monoclinic TaNb2S6H3 (Cm) by r2SCAN+D3(BJ) => mass per unit volume 5.191 g/cm3, ⟨d_NN⟩ 2.214 Å, lattice parameter a 5.756 Å, lattice parameter b 9.969 Å, unit cell dimension c 6.555 Å, cell angle beta (conventional cell) 107.0 deg
tetragonal Nb4Ir (I4/m) by PET-OMat-S (machine-learned potential) => c44 57.72 GPa, Poisson's ratio (Hill) 0.357, longitudinal sound velocity v_l (polycrystalline) 5.173 km s⁻¹, shear sound speed (polycrystalline) 2.440 km s⁻¹, θ_D^el 315.1 K
orthorhombic Pt3Au6ZnHg2 (Cmm2), +1% biaxial strain in the (100) plane by HSEsol => atomic volume 16.7 Å3/atom
rhombohedral SrLa2SnO6 (R-3) by r2SCAN => computed smallest valence-to-conduction band gap at the same k-point 4.911 eV
tetragonal CsRb2KS2 (P-4m2), +1.2% uniaxial strain along [100] by rev-vdW-DF2 => atomic volume 38.8 Å3/atom
cubic TiCu2Ga (F-43m) by TM => ΔE_f -0.23 eV per atom
CaAl4O7 (C2/c) by PBEsol => ΔE_f -3.08 eV per atom [measured: formation enthalpy = -950.7 kcal/mol (298 K)]
tetragonal FeCd2Ag (P4/mmm), +1% biaxial strain in the (001) plane by PBEsol (remark: doubtful) => strain component in the direction normal to (001) -1.541 %
cubic NbMnFeSn (F-43m) by LDA => lowest q = 0 optical phonon frequency ν_opt (minus sign if imaginary) 181.6 cm⁻¹
AgScZr2 (Pmm2) by r2SCAN => mass per unit volume 6.402 g/cm3, ⟨d_NN⟩ 3.028 Å, lattice parameter a 3.231 Å, lattice parameter b 3.235 Å, unit cell dimension c 8.321 Å, average nearest-neighbor distance at the 12-coordinate Ag site 3.076 Å
SrRhSn (P4/nmm) by r2SCAN => atomic volume 25.9 Å3/atom
rhombohedral Na2LiAg3C6 (R32), +0.75% uniaxial strain along [11-20] by PBEsol => lowest q = 0 optical phonon frequency ν_opt (minus sign if imaginary) 33.40 cm⁻¹, mean high-frequency relative permittivity 3.839, isotropically averaged refractive index n(λ → ∞) 1.959
tetragonal LiCuGa2Se4 (I-42m), +1% uniaxial strain along [100] by DSH => computed bandgap 2.11 eV
hexagonal Sr3Ca3As4P2 (P-62m) by PET-OMAD-S (machine-learned potential) => incompressibility 47 GPa
triclinic BaPtS6 (P-1) by evGW@r2SCAN => computed smallest valence-to-conduction band gap at the same k-point 3.243 eV
Rb2HgBr3Cl (Cm) by r2SCAN (remark: doubtful: two programs disagree under PBEsol) => lattice parameter a 15.39 Å, lattice parameter b 4.520 Å, unit cell dimension c 8.233 Å
tetragonal TiPtNi2 (P4/mmm) by PBEsol => lowest q = 0 optical phonon frequency ν_opt (minus sign if imaginary) 148.6 cm⁻¹, ab-plane electron-phonon resistivity at 300 K 10.88 μΩ-cm, c-axis electron-phonon resistivity at 300 K 14.31 μΩ-cm, EPC constant λ 0.063, 300 K electron mean free path 42.65 nm
tetragonal YZrSn (P4/nmm), on the lattice of YZrBi by HSE06 => computed bandgap 0.00 eV
cubic HfFe5 (F-43m), +1.2% uniaxial strain along [110] by r2SCAN => mass per unit volume 9.452 g/cm3, ⟨d_NN⟩ 2.546 Å, minimum distance from Fe to its nearest neighbors 2.408 Å, longest Fe bond length in the first coordination shell 2.978 Å, strain averaged over the two transverse directions -0.301 %
HfTiSi4 (C2/m) by SG4 => atomic volume 14.8 Å3/atom
cubic MnPd2Cu (Fm-3m) by HSE06 => computed bandgap 0.00 eV
orthorhombic TiVGe (Pmm2) by PBEsol+SOC => electronic DOS in a window of about ±0.2 eV centered on the Fermi energy 0.730 states/eV per atom
tetragonal Rh3Cu (P4/mmm) by r2SCAN => c33 301.2 GPa, c44 154.3 GPa, Poisson's ratio (Hill) 0.288, longitudinal sound velocity v_l (polycrystalline) 5.855 km s⁻¹, shear sound speed (polycrystalline) 3.197 km s⁻¹, θ_D^el 448.1 K
orthorhombic TaVN2 (Pmma) by MACE-MPA-0 (machine-learned potential) => incompressibility 308 GPa